Calculated properties

Co(CH2CCH2)(CO)* dissociation into Co(CH2CCH2)* and CO* on Co(0001) by harmonic transition-state theory on r2SCAN+rVV10//rev-vdW-DF2 (remark: the same calculation in rev-vdW-DF2 missed its lab check on barriers) -> log10 of the forward rate constant in s⁻¹ at 200 °C 8.9, log10 of the forward rate constant in s⁻¹ at 300 °C 9.7, log10 of the forward rate constant in s⁻¹ at 400 °C 10.2, log10 of the reverse rate coefficient in s⁻¹ per surface site at 300 °C, for unit coverages of the reacting species 8.7
free-standing wz-ZnO(10-10) (bulk space group P6_3mc, thickness of 6 cation layers), 2×1 cell, with 1 × (O replaced by 2 Cl) on each face per 34 Å² cell by r2SCAN+rVV10 (remark: not checked against measurements) -> ECoN in cation layer 1 from the surface (mean of both sides) 4.0, ECoN in cation layer 2 from the surface (mean of both sides) 4.0, ECoN in cation layer 3 from the surface (mean of both sides) 4.0
Ca+Hf co-substituted rocksalt Al0.75Sc0.25N (cation-site fractions: 2.08% Ca, 2.08% Hf), fully relaxed, single Al34Sc12HfCaN48 SQS by DFT-LDA (remark: not checked against measurements) -> a-axis lattice constant 4.168 Å
dried a-SiO2 with strained, exposed Si atoms and 1.4 free OH groups per nm², surface Si atom (bonded to 4 O, and to O of the adsorbate; 1.0 Å below the adsorbate-free surface's top heavy atom) beside intact adsorbed H2O2, adsorbed at a surface density of 0.69 × 10¹⁴ per cm² by r2SCAN on r2SCAN+rVV10 geometries (remark: one small patch, and a learned potential made the glass; the surface is metastable, as it has a lower form) -> Si Bader charge (ground state) 3.22 e, final-state Bader charge of Si, including the core-hole charge 3.36 e
(21-30)-oriented 180° domain wall in CdSe with the wurtzite structure, IDB* model, kink interval 2½ cells, step mechanism: kink motion by r2SCAN+rVV10 (remark: not checked against measurements; small changes of the gap are unreliable) -> computed E_g (of a single domain, on the supercell's k-mesh) 1.1 eV, computed E_g (with the walls, on the supercell's k-mesh) 1.1 eV, valence-band edge shift with respect to the single domain 0.00 eV, CBO relative to a single domain 0.03 eV
clean (0001) surface of ruthenium, Cr atom (in C4CrO4; bonded to 4 C, and to 3 Ru of the surface) of reacted Cr(CO)6 (split into C4CrO4 (on Ru) and 2 × CO (on Ru)), adsorbed at a surface density of 0.99 × 10¹⁴ per cm² by r2SCAN+rVV10 (remark: other products may be lower) -> smallest bonded Cr–C distance 1.87 Å, Cr-C bond length (max) 1.91 Å, minimum adsorbate–substrate bond length d(Cr–Ru) 2.38 Å, largest Cr(adsorbate)–Ru(surface) bond distance 2.72 Å, height above the topmost non-hydrogen atom of the adsorbate-free surface 2.1 Å
N occupying the oxygen site in amorphous 2:1:3 In-Ga-Zn oxide, O site with bond lengths of 1.98, 2.08 Å (O–Zn) and 2.17, 2.22 Å (O–In) before defect formation, ε_F at the CBM, μ = ½E(N2) and ½E(O2) by HSE06 hybrid DFT (remark: a learned potential made the glass; not checked against measurements, and a related check on crystals missed; one site in one model) -> formation energy of the defect in the +1 charge state 5.81 eV, formation energy of the defect in the -1 charge state 4.17 eV
unsupported 6-cation-layer (001) slab cleaved from ferroelectric o-Hf0.5Zr0.5O2 (Pca21), polar axis [001], Hf planes alternating with Zr planes, adsorbed F⁻ (positive face) and H⁺ (negative face), each at a coverage of 1 per 26 Å² by r2SCAN+rVV10 (remark: the same calculation in HSE06 missed its lab check; sensitive to the arrangement of H; the k-mesh can miss a band edge) -> ionisation potential from the bulk valence band maximum at the positively polarised face 6.74 eV, depth of the bulk valence band maximum below the vacuum level of the negative polar face 6.75 eV
aqueous conversion of [Ni(C6H8N3O2)(H2O)3]⁺ (octahedral, triplet, ligand bound by 1 amine N, 1 carboxyl O and 1 ring N, protonated at ring N) to [Ni(C6H8N3O2)(H2O)4]⁺ (octahedral, triplet, ligand bound by 1 amine N and 1 ring N, protonated at ring N), balanced by liquid water; ligand, in any protonation state: L-histidinate by LC-ωPBE-D3(BJ)/SMD//B3LYP-D4 with no outer waters (remark: not checked against measurements) -> standard-state Gibbs free energy change (25 °C) 23.1 kJ mol⁻¹
a-In–Ga–Zn–O with cation ratio In:Ga:Zn = 1:4:1, In atom (bonded to 5 O; 3.87 Å from the defect) at an O vacancy holding two H (charge +2; as one H on metal and a hydroxyl; the missing O was bonded to 3 Ga; nearest metals Ga at 1.8 Å, Ga at 2.4 Å, Ga at 2.8 Å, Ga at 2.9 Å and Ga at 3.1 Å) by HSE06 on r2SCAN geometries (remark: such values missed their lab check, which had only other elements; a learned potential made the glass) -> ¹¹⁵In NMR quadrupolar coupling parameter C_Q -306 MHz
Ge-doped wurtzite AlN with Ge on 12.5% of cation sites and charge-compensating vacancies on 4.17% of cation sites, zero pressure, one Al40Ge6N48 SQS, single-domain state by DFT (PBEsol) (remark: not checked against measurements) -> piezoelectric coefficient e33 1.54 C/m², piezoelectric coefficient e31 -0.58 C/m², piezoelectric coefficient e15 -0.35 C/m², e31,f piezoelectric coefficient of a substrate-clamped film -1.04 C/m²
gaseous NF2Cl, name: chlorodifluoroamine by ωB97M-V//ωB97X-D3(BJ) -> energy of the relaxed cation relative to the cation at the neutral geometry -0.93 eV
regular arsenic-arsenic bond near the interface of Al2O3 with the arsenic-terminated (001) face of In0.5Ga0.5As, 1.2 Å into the In0.5Ga0.5As from interface 1, the upper As-terminated (001) face of In0.5Ga0.5As against Al2O3, at a site bonded to 1 As + 1 Ga + 1 In by HSE06 hybrid DFT (remark: one site in one model; one charge is only metastable; this method missed its lab check; includes rebonding) -> vertical CTL from q = +1 to q = 0 with respect to the In0.5Ga0.5As VBM 0.45 eV, reorganization energy in the final charge state, q = +1 → 0 0.63 eV, offset ΔQ of the potential energy minima in the configuration coordinate diagram, +1/0 13.7 amu^½ Å
ligand redistribution HfF4(g) + Al(CH3)3(g) → Hf(CH3)F3(g) + Al(CH3)2F(g) by collision-limit rate theory on ωB97M-V//ωB97X-D3(BJ) (remark: not checked against measurements; no saddle was found, and the real rate may be far lower; the pair may be trapped as a complex) -> upper bound on log₁₀(k_∞/k_coll) at 100 °C -0.5, upper bound on log₁₀(k_∞/k_coll) at 200 °C -0.3, upper bound on log₁₀(k_∞/k_coll) at 300 °C -0.2, upper bound on log₁₀(k_∞/k_coll) at 400 °C -0.2
gaseous bis(1-dimethylamino-2-methyl-2-propoxo)nickel (Ni(dmamp)2), C atom (bonded to 3 H and C; one of 4 alike), single molecule in vacuum by r2SCAN ΔSCF on r2SCAN+rVV10 geometries (remark: its lab check passed, but lacked some of these elements) -> binding energy E_b of the carbon 1s level with respect to the vacuum level on a scale anchored to one measured peak 289.75 eV, ΔBE(C 1s) vs. gas-phase CH4 (reference C bonded to 4 H) -1.09 eV, C 1s XPS shift due to initial-state effects, relative to C with 4 bonded H neighbors in CH4 vapor -0.14 eV, screening term in ΔE_B(C 1s) relative to C bound to 4 H in CH4(g) -0.95 eV
Mo(110) with half a monolayer of O adsorbed at three-fold hollows in a (2×1) pattern, Al atom (bonded to 3 C, and to O of the surface) of intact adsorbed AlMe3, adsorbed at a surface density of 0.89 × 10¹⁴ per cm² by r2SCAN on r2SCAN+rVV10 geometries (remark: at best metastable, as a reacted form is lower) -> Al Bader charge (ground state) 2.33 e, final-state Bader charge of Al, including the core-hole charge 2.42 e, screening electrons gained by the adsorbate with the core hole (Bader count, which overstates charge transfer) 0.43
bixbyite Dy2O3, H_O center, μ_i = μ_i(pure element) for every species by rev-vdW-DF2 with HSE06 band edges (remark: the guest's 4f shell is frozen; not checked against measurements) -> formation energy ΔE_f with the Fermi level at the center of the bandgap 4.04 eV, q minimizing the formation energy E_f(q) at E_F = E_g/2 above the VBM 1 e
SiH3SiHSiH3* → SiH3SiH* + SiH3* over the Si-terminated (011) facet of PtSi (b < a < c) by rev-vdW-DF2 (remark: not checked against measurements) -> reaction energy relative to isolated adsorbed species, without coadsorbate interactions -0.45 eV
the reaction Ti(CH3CH(CH3)O)* → Ti(CH3C(CH3)O)* + H* on N/Ti-terminated TiN(100) by rev-vdW-DF2 (remark: the barrier may be too low, as DFT didn't follow the whole path) -> C-H separation at the saddle point for the dissociating bond 1.55 Å, rigid-slab imaginary frequency at the first-order saddle point, given as a positive number 925 cm-1, net Bader charge of the adsorbate at the transition state 0.08 e, zero-point energy correction to the forward activation energy -0.17 eV
a-In–Ga–Zn–O with cation ratio In:Ga:Zn = 3:1:1, O atom (bonded to 1 In and 2 Ga; 2.42 Å from the defect) at an O vacancy holding one H (charge -1; as H on metal; the missing O was bonded to 3 In and 1 Ga; nearest metals Ga at 1.7 Å, In at 2.4 Å, In at 2.6 Å, In at 2.9 Å and In at 3.4 Å) by r2SCAN meta-GGA (remark: not checked against measurements; a learned potential made the glass; it may ionize in a larger cell; metals trap two of the electrons, and in HSE06 such forms are almost never as stable as charge +1; includes a lasting rearrangement of the glass; without the cell's charged background, about 0.2 eV higher per unit of positive charge; with the core hole its sign may differ) -> O 1s XPS binding energy shift (initial-state approximation) referenced to the mean of all O sites in the defect-free film -0.24 eV, initial-state contribution to the O 1s binding energy shift, referenced to the same atom with no defect present -0.46 eV
polar Pca2₁ phase of ZrO2 with 3.12 cat.% Sr and compensating vacancies on 1.56% of O sites, (111) thin film, in-plane biaxial strain +2%, one Zr31SrO63 quasirandom supercell, homogeneous ferroelectric switching along the Pbcm path in which O²⁻ penetrates the cation planes by DFT-LDA (remark: the same calculation in r2SCAN+rVV10 missed its lab check; real films switch at far lower fields) -> forward intrinsic coercive field (maximum-slope estimate from the switching path) 17.9 MV/cm, homogeneous-switching coercive field from the path's steepest slope, backward 15.8 MV/cm
peroxide defect formed by hole self-trapping (charge state +2) in amorphous In-Ga-Zn-O (In:Ga:Zn = 1:2:1), on atoms within a few Å of an O site at the top of the valence band, originally bonded to Ga at 1.92 Å, Zn at 1.92 Å, Zn at 1.95 Å, In at 2.41 Å by HISS (remark: a learned potential made the glass; not checked against measurements, and a related check on crystals missed; one site in one model) -> (2+/0) level's depth below the conduction band minimum 1.82 eV, (2+/0) level relative to the valence band maximum 1.67 eV
layered hexagonal Al0.67Sc0.33N doped with 2.08 cat% Gd, held flat, fully relaxed, single Al31Sc16GdN48 SQS by r2SCAN+rVV10 -> average volume per cation 22.12 Å3, unit-cell c/a ratio 1.248
In-Ga-O in the amorphous phase (In:Ga at. ratio 2:1), O atom (bonded to 1 In and 2 Ga at 1.84 to 2.18 Å), quenched structure 1, no defects by HSE06 on r2SCAN geometries (remark: such values missed their lab check; a learned potential made the glass) -> ¹⁷O C_Q 4.07 MHz